| Compound | Space group | System | Method | Remark | Result |
|---|---|---|---|---|---|
| gaseous MoF3(NH2) | - | name: amidotrifluoromolybdenum | binary-encounter-Bethe (BEB) theory on Hartree-Fock orbitals with an ωB97M-V threshold | not checked against measurements; Hartree-Fock's electronic state may differ from DFT's | maximum total electron-impact ionization cross section 8.93 Å²; incident electron energy at maximum ionization cross section 107 eV |
| monoclinic P21/c Hf₀.₅Zr₀.₅O₂ doped with 37.5% Ti on the cation sites | - | σ = 0, single SQS configuration, Ti₁₂Hf₁₀Zr₁₀O₆₄ | LDA | not checked against measurements | ε_∞ (mean) 5.98 |
| third intermediate in the aqueous cleavage of the Si-O bond of SiF3-OSi(OH)3 (a cluster model of SiO2) by HF with H3O⁺ | - | 3 further explicit waters, etchant at 1 mol/L, its parts already together, associative path; at this point: adduct | B3LYP-D4/C-PCM | - | Si-O bond distance (bond to the leaving group) 1.918 Å |
| Pt | Fm-3m | free-standing 0.44 nm diameter [111] nanowire, 7 atoms per repeat | RPBE on rescaled PBEsol geometries | this method missed its lab check on elements' work functions | Φ 4.97 eV |
| reaction Ru(tmm)(CO)3* + O* → Ru(tmm)(CO)2* + CO2* on Ru(0001) precovered with 10.1 O per nm² | - | 1.59 nm² cell, tmm: trimethylenemethane | rev-vdW-DF2 | the barrier may be far too high, as the path may not begin at the reactant's lowest pose; the barrier may be too low, as DFT didn't follow the whole path; DFT didn't follow the whole path | r(Ru···C) of the scissile bond in the transition structure 3.06 Å; forming C-O bond distance at the TS 1.29 Å; magnitude of the imaginary vibrational wavenumber at the saddle point, slab kept rigid 176 1/cm; net atomic Bader charges summed over the adsorbate in the transition state -0.36 e; zero-point energy correction to the forward activation energy 0.00 eV |
| tetragonal (P42/nmc) phase of HfO₂ doped with Al on 6.25% of cation sites, with 1.56% of the O sites vacant for charge compensation | - | epitaxially strained to the (111) plane of the polar phase at 0% biaxial strain, in its own lowest-energy orientation, single Hf₃₀Al₂O₆₃ SQS | r²SCAN+rVV10 | the tetragonal cell is distorted, and is tetragonal only on average | density 10.067 g/cc; effective polar vibrational mode frequency 252 1/cm |
| amorphous In-Zn-O with In:Zn = 1:1 | - | Zn atom (neighbours O at 1.87, 1.90 and 2.03 Å; nearest metal In at 2.80 Å; 1.8 Å from the defect) at an O vacancy (charge +1; the missing O was bonded to 1 In and 2 Zn; nearest metals Zn at 1.8 Å, In at 2.0 Å, Zn at 2.3 Å, Zn at 3.4 Å and Zn at 3.5 Å) | r2SCAN | not checked against measurements; a learned potential made the glass; the isotropic part lacks core polarization; this form is never the stable one in HSE06 | isotropic HFCC of ⁶⁷Zn 108 MHz; ⁶⁷Zn hyperfine tensor eigenvalue closest to zero 96.0 MHz; ⁶⁷Zn hyperfine coupling A_yy (intermediate-magnitude principal value) 101 MHz; principal ⁶⁷Zn HFCC (largest in magnitude) 127 MHz |
| monoclinic HfO₂ | P2₁/c | As substitutional on O, O sublattice position coordinated by 4 Hf atoms, mean separation 2.20 Å, total spin magnetization 1 μB (charge state +4), 0 μB (charge state +3) | DD-r²SCAN | it has rearranged away from the named sites; one charge is never the lowest (negative U); an unsure charge correction; the host also self-traps holes; such barriers missed their lab check, and real ones can be far lower | classical h⁺ capture barrier (CCD curve crossing, q_initial = +3) 0.30 eV; non-radiative hole-capture barrier by Marcus theory, starting from charge state +3 0.26 eV |